Relaxed structures from a DFT study of the gas-phase ligand exchange Rh(MeCp)(chd) + AlCl3 → Rh(chd)Cl + Al(MeCp)Cl2; chd: 1,3-cyclohexadiene

They can include metastable forms and fragments. Learned potentials proposed many of the starting structures.

The reactants' complex (1 Al, 12 C, 3 Cl, 15 H and 1 Rh atoms, singlet), relaxed in ωB97X-D3(BJ):
32
pbc="F F F"
Rh 0.042 0.088 -0.544
C -1.412 -1.382 2.087
H -1.269 -1.616 3.153
H -2.269 -0.701 1.993
H -1.641 -2.324 1.57
C -0.174 -0.745 1.533
C 0.158 0.639 1.618
H -0.459 1.4 2.093
C 1.438 0.849 1.033
H 1.971 1.797 0.98
C 1.917 -0.399 0.554
H 2.88 -0.58 0.08
C 0.973 -1.428 0.958
H 0.936 -2.437 0.532
C -1.392 -0.377 -1.985
H -1.891 -1.349 -1.959
C -0.109 -0.208 -2.606
H 0.414 -1.046 -3.075
C 0.492 1.063 -2.375
H 1.551 1.153 -2.642
C -0.314 2.347 -2.452
H -0.416 2.647 -3.51
H 0.255 3.149 -1.958
C -1.688 2.167 -1.786
H -1.812 2.877 -0.953
H -2.509 2.376 -2.494
C -1.841 0.756 -1.247
H -2.7 0.594 -0.586
Al 2.038 -2.162 2.704
Cl 0.798 -3.768 3.308
Cl 3.88 -2.799 1.883
Cl 2.152 -0.58 4.093

An intermediate (1 Al, 12 C, 3 Cl, 15 H and 1 Rh atoms, singlet), relaxed in ωB97X-D3(BJ):
32
pbc="F F F"
Rh 0.359 0.594 0.243
C -0.893 -4.29 -0.105
H -0.091 -4.941 -0.481
H -0.858 -4.306 0.997
H -1.862 -4.722 -0.401
C -0.745 -2.893 -0.635
C 0.317 -2.385 -1.334
H 1.224 -2.932 -1.598
C 0.063 -0.995 -1.651
H 0.641 -0.408 -2.365
C -1.169 -0.633 -1.11
H -1.766 0.238 -1.384
C -1.713 -1.808 -0.382
H -2.787 -2.022 -0.475
C 2.25 1.502 0.387
H 3.127 0.884 0.596
C 1.736 1.623 -0.938
H 2.241 1.153 -1.785
C 0.436 2.234 -1.011
H -0.079 2.158 -1.977
C 0.117 3.477 -0.199
H 0.526 4.367 -0.709
H -0.975 3.605 -0.174
C 0.673 3.339 1.231
H 1.368 4.162 1.476
H -0.141 3.389 1.968
C 1.394 2.014 1.404
H 1.627 1.725 2.434
Al -1.433 -1.285 1.524
Cl 0.719 -1.295 1.879
Cl -1.806 0.864 1.624
Cl -2.499 -2.412 2.953
